K$_3$Ca$_2$VO$_6$ [Fddd, No. 70] | PBE+U | atomic volume 14.5 Å^3/atom